Calculations on Fe₂Ni₃Ge (space group P3̄m1, No. 164) (under 1.5 GPa pressure) with DFT (r2SCAN) yield a total magnetic moment per atom of 1.12 μB/atom.
With rigid-ion Morse (force field), we obtain for fluorite-type germania a total energy with respect to the C2/m structure of 641.4 meV atom⁻¹.